DFT results

| Compound | Space group | System | Functional | Remark | ²³Na isotropic hyperfine coupling constant [MHz] | Anisotropic ²³Na hyperfine constant b (A∥ = a + 2b) [MHz] |
|---|---|---|---|---|---|---|
| wurtzite ZnO | P63mc | Na on Zn's site next to Na on Zn's site, charge -1, spin 1/2, about Cs symmetry, nucleus: Na with 4 O at 2.15 to 2.25 Å, part of the defect, 2.25 Å from the atom with the most spin | DD-PBE0 on HSE06 geometries | the isotropic part lacks core polarization | -4.63 | 3.74 |
| α-quartz SiO2 | P3_221, #154 | complex formed by Zr on the Si site and a Na interstitial defect, charge 0, spin 1/2, about C1 symmetry, nucleus: Na with 6 O at 2.14 to 2.47 Å, part of the defect, 3.16 Å from the atom with the most spin | DD-PBE0 on HSE06 geometries | this charge is never the stable one; the isotropic part lacks core polarization | 7.45 | 0.56 |
| MgO | Fm-3m | Na on Mg's site next to Na on Mg's site, charge 0, spin 1, about D2h symmetry, nucleus: Na with 6 O at 2.20 to 2.30 Å, part of the defect, 2.3 Å from the atom with the most spin, mean of 2 alike | PBEsol on HSE06 geometries | HSE06, which gave the structure, may spread the hole too far; not a gapped ground state in this method; the isotropic part lacks core polarization | -4.94 | -0.45 |